First-principles data

DFT (LDA) gives a 2D sheet of CrIP (two layers, parallel, P over Cr) (remark: doubtful) a workfunction of 4.32 eV.